According to DFT (PBEsol), Ti₂CdAu [P4mm, no. 99] (SL with (m, n) = (1, 1)) has an energy of formation of -0.26 eV/atom.
At the DFT (PBEsol) level, MoPt₂Pd₂ [C2/m, no. 12] shows an energy of formation of -0.23 eV/atom.
According to RPA@PBEsol, CrFeCoRu [I4̄m2, no. 119] (SL with (m, n) = (1, 1)) (remark: doubtful: it includes the strain energy of another functional's geometry) has an energy of formation of 0.13 eV/atom.
At the DFT (r2SCAN) level, Ti₃In [Pmmn, no. 59] shows an energy of formation of -0.19 eV/atom.
At the rMS-RPBEl level, LaScPd₂In₂ [P3̄m1, no. 164] (remark: doubtful: it includes the strain energy of another functional's geometry) shows an energy of formation of -0.77 eV/atom.
According to DFT (PBEsol), VMoC2 [P3m1] (4 + 4 superlattice) has an energy of formation of -0.17 eV/atom.
At the OFR2 level, MgTaPtAu [P4mm, no. 99] (SL with (m, n) = (3, 3)) shows an energy of formation of -0.51 eV/atom.
According to hybrid DFT (HSE06), TaNbAl6 [P4/nmm] (2 + 2 superlattice) has an energy of formation of -0.46 eV/atom.
According to DFT (r2SCAN), Sr2Ca2NiCo3 [Pmm2] (1 + 1 superlattice) (remark: doubtful: it includes the strain energy of another functional's geometry) has an energy of formation of 0.23 eV/atom.
According to DFT (PBEsol), ordered CdSe₀.₂₅Te₀.₇₅ [P3m1, no. 156] has an energy of formation of -0.41 eV/atom.
At the MACE-MPA-0+D3(BJ) (machine-learned potential) level, UAs2O6 [C2/m] shows an energy of formation of -2.18 eV/atom.
According to DFT (PBEsol), Sc₂C [P3̄m1, no. 164] has an energy of formation of -0.47 eV/atom.
At the MACE-MPA-0 (machine-learned potential) level, Fe₂Co₄AlGa [P4/mmm, no. 123] (SL with (m, n) = (1, 1)) shows an energy of formation of -0.29 eV/atom.
According to DFT (PBEsol), SrNiRuSiGe [Imm2, no. 44] (SL with (m, n) = (3, 3)) has an energy of formation of -0.58 eV/atom.
At the WC level, Ta₂NbW₃ [R3̄m, no. 166] (remark: doubtful: it includes the strain energy of another functional's geometry) shows an energy of formation of 0.09 eV/atom.
At the DFT (PBEsol) level, NbRuCo [P6₃/mmc, no. 194] shows an energy of formation of -0.25 eV/atom.
At the DFT (PBEsol) level, HfNbCr4 [F-43m] shows an energy of formation of -0.09 eV/atom.
At the DFT (r2SCAN) level, PdNi₃ [P6₃/mmc, no. 194] shows an energy of formation of 0.07 eV/atom.
According to DFT (PBEsol), RhPt₂Ga₂ [Cmmm, no. 65] has an energy of formation of -0.53 eV/atom.
At the RPA@r²SCAN level, Au2In3 [P-3m1] shows an energy of formation of -0.17 eV/atom.
According to DFT (LDA), ZnGePSb [Cc, no. 9] (remark: doubtful: it includes the strain energy of another functional's geometry) has an energy of formation of -0.05 eV/atom.
According to DFT (r2SCAN), BaSb₂ [P2₁/m, no. 11] has an energy of formation of -0.89 eV/atom.
According to GAM, BaSrOTe [Pma2, no. 28] (SL with (m, n) = (2, 2)) has an energy of formation of -1.87 eV/atom.
At the WC level, Ta₃Rh [Pm3̄n, no. 223] (remark: doubtful: it includes the strain energy of another functional's geometry) shows an energy of formation of -0.33 eV/atom.